Task: estimate the HSE06+SOC result for the Ge0.90625Si0.09375/ZnS0.6875Se0.125Te0.1875 heterojunction, (110) orientation, at the in-plane lattice constant of GaAs (remark: this method failed a lab check: barrier for electrons).
Answer: conduction-band offset (ZnS0.6875Se0.125Te0.1875 minus Ge0.90625Si0.09375) 0.0540 eV